| Crystal | Symmetry | System | Functional | ⁹Be hyperfine eigenvalue with the smallest magnitude [MHz] | Intermediate-magnitude principal ⁹Be hyperfine value [MHz] | Principal ⁹Be hyperfine coupling largest in magnitude [MHz] |
|---|---|---|---|---|---|---|
| wurtzite AlN | P63mc | Be on Al's site next to Be on Al's site, charge -1, spin 1/2, about Cs symmetry, nucleus: Be with 3 N at 1.71 to 1.73 Å, part of the defect, 2.6 Å from the atom with the most spin | HSE06 | 0.19 | 2.21 | 2.21 |